Simulation summary

According to RPBE//r2SCAN+rVV10, the reaction H(g) + Cl* → HCl(g) (abstraction by a radical) at a surface Si atom on chlorine-covered silicon (001)-2×1 surface with its in-plane lattice parameter changed by +1.5% (lateral cell area of 2.44 nm²) (remark: not checked against measurements) has an adsorption energy before reaction, E(adsorbed) − E(separated) of 0.04 eV, an overall reaction energy, from separated reactants to separated products of -0.71 eV, an E(adsorbed products) − E(separated reactants), before desorption of -0.66 eV and a desorption energy of the gas-phase product of -0.04 eV.
At the DFT (PBEsol) level, polar orthorhombic (Pca21) ZrO2 with Ba on 3.12% of the cation sites and compensating vacancies on 1.56% of the O sites (stress-free, one quasi-random Zr31BaO63 cell, uniform polarization reversal with the polar and spacer layers swapping roles) (remark: not checked against measurements) shows an energy barrier for polarization reversal of 48.7 meV per formula unit, an energy difference between the reversed and initial states at fixed dopant positions of 26.4 meV per formula unit and a Ps along c (ΔP/2) of 48.9 μC/cm2.